First-principles data

We ran r²SCAN on Pd5AuAl6(001) (space group P2/m) (6.5 Å slab) and found that its avg. NN distance r_NN is 2.601 Å, its vertical distance between the film's topmost and bottommost nuclei is 4.484 Å and its shortest interatomic distance is 2.534 Å.
When the (100) surface of ReGa3 (space group P42/mnm) (6.5 Å film) is calculated with GGA-PBEsol, the avg. NN distance r_NN is 2.489 Å, the vertical distance between the film's topmost and bottommost nuclei is 5.393 Å and the shortest interatomic distance is 2.345 Å.